[r²SCAN+rVV10] CsGd2CuSe3S (space group Cmcm), 155Gd Mössbauer spectrum: Gd IS (vs. SmPd3 source) = 0.56 mm/s, quadrupolar coupling constant at the Gd nucleus = 0.88 mm/s, principal component of the electric field gradient at the gadolinium site = 2.00 ×10²¹ V/m², η of the EFG at Gd = 0.65